Calculated properties

With r2SCAN+U, we obtain for perovskite YFO a bulk modulus K of 194 GPa.

With DFT (PBE), we obtain for orthorhombic Sn2SeS in Pmc21 a formation energy from the elements of -0.44 eV/atom.

Calculations on cubic RbKO in P-43m with DFT (r2SCAN) yield an ε_elec from r2SCAN of 3.10.

Calculations on rhombohedral Ga4SnTe4Se in R3m with r2SCAN+rVV10 yield a formation energy from the elements of -0.40 eV/atom.